Simulation summary

Formula  Symmetry  Method  Formation energy [eV/atom]
Al2 Ba1 Se2 Te2  Pnc2, #30  r2SCAN meta-GGA  -1.29